Within SCAN+rVV10, a neutral gallium monovacancy (V$_\text{Ga}$) in Ga1 Ge1 Pt1 [F$\bar{4}$3m] (24-atom supercell, referenced to the pure elements) (remark: doubtful: it includes the strain energy of another functional's geometry) is found to have a formation energy of 2.04 eV.

A neutral In vacancy (site 3 of 4) in In2AlN3 [P3m1] (36-atom cell, from the pure elements) was studied in PBEsol, where its formation energy equals 6.38 eV.

Within r2SCAN+D3(BJ), a neutral selenium monovacancy (V$_\text{Se}$) (next to 4 Zn) in Mg1 Se3 Zn2 [I$\bar{4}$m2] (30-atom supercell, referenced to the pure elements) is found to have a formation energy of 4.11 eV.

Within MACE-MPA-0 (machine-learned potential), the neutral carbon interstitial (C$_\text{i}$) in Ba1 Cu1 Zn2 [R$\bar{3}$m] (32-atom supercell, referenced to the pure elements) is found to have a formation energy of 2.01 eV.

A neutral strontium monovacancy (V$_\text{Sr}$) in Be1 H1 Sb1 Sr1 [P3m1] (72-atom supercell, referenced to the pure elements) was studied in optB88-vdW (remark: doubtful: it includes the strain energy of another functional's geometry), where its formation energy equals 4.68 eV.

A neutral antimony monovacancy (V$_\text{Sb}$) in Ag1 Au1 Sb1 [F$\bar{4}$3m] (24-atom supercell, referenced to the pure elements) was studied in PET-OMAD-S (machine-learned potential), where its formation energy equals 1.84 eV.

Within r2SCAN, a neutral polonium monovacancy (V$_\text{Po}$) in antifluorite dipotassium polonide (24-atom host supercell, Po-rich regime) is found to have a formation energy of 3.80 eV.

Within LDA, a neutral cesium monovacancy (V$_\text{Cs}$) in C2 Cs1 Pt1 Rb1 [P3m1] (30-atom supercell, referenced to the pure elements) (remark: doubtful: it includes the strain energy of another functional's geometry) is found to have a formation energy of 2.25 eV.

Within vdW-DF2, a neutral zirconium monovacancy (V$_\text{Zr}$) (next to 5 Ge, 5 Ti and 5 Zr) in ordered Zr$_{2.5}$Ti$_{2.5}$Ge$_3$ [Amm2] (32-atom supercell, referenced to the pure elements) (remark: doubtful: it includes the strain energy of another functional's geometry) is found to have a formation energy of 2.10 eV.

A neutral gold monovacancy (V$_\text{Au}$) in Au2 Ba1 O2 [I4$_1$/amd] (30-atom supercell, referenced to the pure elements) was studied in r2SCAN, where its formation energy equals 0.88 eV.

Within r2SCAN+rVV10, a neutral iron monovacancy (V$_\text{Fe}$) (site 1 of 2) in tavorite LiFeSO$_4$F (32-atom supercell, referenced to the pure elements) (remark: doubtful: it includes the strain energy of another functional's geometry) is found to have a formation energy of 1.36 eV.

A neutral hafnium monovacancy (V$_\text{Hf}$) (15-fold site) in Al3 Hf4 [Cmmm] (28-atom host supercell, Al-rich regime) was studied in r2SCAN, where its formation energy equals 3.45 eV.